With band alignment (HSE06, as a correction to r2SCAN+rVV10), we obtain for a 2H-AuAlO2(10-10) slab [P63/mmc] (against: TiO2) an electron barrier height Φ_e from rutile-phase TiO2 at the lowest-energy face calculated with HSE06 of 1.25 eV, a VBO relative to rutile TiO2 (HSE06, positive for a VBM below that of the rutile) of -2.84 eV and a lowest energy barrier for charge injection from rutile-phase TiO2 with the HSE06 hybrid functional of -2.84 eV.